Q: What does DFT-PBEsol give for Mo substituting for Ni at the Σ3 (112)[1-10] symmetric tilt grain boundary in CsCl-type NiAl (one solute atom per 0.80 nm²) (remark: not checked against measurements)?
A: The energy of the solute at its most stable segregation site minus that on a substitutional site in bulk NiAl is -0.45 eV.

Task: estimate the DFT-r2SCAN result for Ni substituting for Al at the coincidence interface of NiAl(110) with Ta-terminated WC-type TaN(0001) (one antisite atom per 1.51 nm², matched at 13:20 surface cells, rotated by 16.1°, TaN strained by 1.5% and -0.6%) (remark: not checked against measurements; an idealized interface, with no sites tried inside the TaN).
Answer: energy of the solute at its most stable segregation site minus that on a substitutional site in bulk NiAl -0.89 eV

Task: estimate the RPBE result for substitutional Si on Al sites at the NiAl(110)/O-terminated α-quartz SiO2(0001) coincidence interface (Γ = 1/1.74 atoms/nm², 15:8 interface supercell, twisted by 30°, SiO2 lattice strained 2.9% and 0.8%) (remark: not checked against measurements; an idealized interface, with no sites tried inside the SiO2; the partner has distorted).
Answer: energy of the solute at its most stable segregation site minus that on a substitutional site in bulk NiAl -0.50 eV

Task: estimate the RPBE result for Al incorporated on an interfacial Ni lattice site in a commensurate NiAl(110)/Ru(0001) heterostructure (interfacial area of 0.93 nm² per antisite, 8:15 surface-cell matching, rotated 30°, strains of -0.2% and -2.2% applied to Ru) (remark: not checked against measurements; an idealized interface, with no sites tried inside the Ru).
Answer: energy of the solute at its most stable segregation site minus that on a substitutional site in bulk NiAl -1.41 eV